{"compound": "bare (111)-oriented copper surface", "system": "Si atom (bonded to H and 3 N) of intact adsorbed SiH(NMe2)3, coverage 1.14 per nm²", "method": "r2SCAN ΔSCF on r2SCAN+rVV10 geometries", "remark": "its lab check passed, but had no case like this", "silicon 2p3/2 electron binding energy below the Fermi level after calibration against a single experimental peak [eV]": 101.18}
{"compound": "gaseous AsOCl3", "system": "name: trichlorooxoarsenic", "method": "ωB97M-V//ωB97X-D3(BJ)", "O 2p weight in the hole orbital created by vertical ionization [%]": 81, "Cl 3p weight in the hole orbital created by vertical ionization [%]": 15, "RMS radius of the orbital vacated by vertical ionization [Å]": 1.4}
{"compound": "oxygen vacancy, low-density amorphous InGaZnO4, 4.75 g/cc", "system": "168-atom sample no. 4", "method": "HISS + transition-state theory with r2SCAN prefactors", "remark": "a learned potential made the glass; not checked against measurements; corrected for the glass's own relaxation", "lg(D / cm² s⁻¹) at 100 °C, Fermi level at E_C, with trapping at charge 0": -31.2, "lg(D / cm² s⁻¹) at 200 °C, Fermi level at E_C, with trapping at charge 0": -24.8, "lg(D / cm² s⁻¹) at 300 °C, Fermi level at E_C, with trapping at charge 0": -20.6, "lg(D / cm² s⁻¹) at 400 °C, Fermi level at E_C, with trapping at charge 0": -17.6}
{"compound": "initially bare wurtzite ZnO(10-10) with 3.0 × 10¹⁴ O cm⁻² each replaced by 2 F", "system": "1.34 nm² cell", "method": "HSE06//r2SCAN+rVV10", "ΔV_vac relative to the unmodified surface, referenced to the bulk-like potential in the slab interior [eV]": 0.94}
{"compound": "SiMe3(NMe2) adsorbed on bare C54-TiSi2(001)", "system": "coverage 0.64 per nm², intact", "method": "r2SCAN+rVV10", "remark": "not checked against measurements; the thin slab distorts; the surface is metastable, as it has a lower form; a bond of the surface opens", "adsorption energy (negative if bound) [eV]": -1.13}
{"compound": "AcOOH-mediated oxidation of the silicon model compound Si(SiH3)2F–SiH3 at its Si–Si bond in water", "system": "3 further explicit waters, etchant at 1 mol/L, multistep oxidation", "method": "ωB97M-V/SMD//B3LYP-D4", "remark": "this method missed its lab check", "electronic energy change on forming the reactant complex from the isolated reactants [kJ mol⁻¹]": -35.8, "electronic energy of the first transition state (Si–O bond formation with 2 hydrogen transfers) with respect to the isolated reactants [kJ mol⁻¹]": -11.6, "relative electronic energy of the adduct intermediate (separated reactants set to zero) [kJ mol⁻¹]": -13.9, "electronic energy of the second transition state relative to the separated reactants (Si-O forms, Si-Si breaks, O-O breaks and 2 H transfers) [kJ/mol]": 24.6, "electronic energy of the post-reaction complex with respect to the separated reactants [kJ mol⁻¹]": -566.8}
{"compound": "Ni2Ga", "space_group": "P63/mmc", "system": "r2SCAN structure", "method": "r2SCAN + Boltzmann transport with a constant mean free path", "remark": "not checked against measurements; the lattice has imaginary phonons at 295 K in one or more functionals", "orbital MR (B ⊥ I, Bλ = 100 T nm, three-axis average) [%]": 0.43, "orbital MR (B ⊥ I, Bλ = 1000 T nm, three-axis average) [%]": 17, "longitudinal orbital MR (three-axis average, field × mean free path = 100 T nm) [%]": 0.16, "longitudinal orbital MR (three-axis average, field × mean free path = 1000 T nm) [%]": 4.4}
{"compound": "Si–N bond cleavage by H3PO4 at Si(OH)2-NH in the Si(OH)2NH(SiH2NH)2 ring (silicon nitride cluster model) in aqueous solution", "system": "3 further explicit waters, etchant at 1 mol/L, associative path", "method": "LC-ωPBE-D3(BJ)/SMD//B3LYP-D4", "remark": "this method missed its lab check; the change with temperature is unreliable; ωB97M-V's Si-N barriers are far below those from measured etch rates", "log10 of the Eyring rate constant per bond (s⁻¹) at 80 °C and 1 M etchant": 6.9, "log10 of the Eyring rate constant per bond (s⁻¹) at 160 °C and 1 M etchant": 5.9}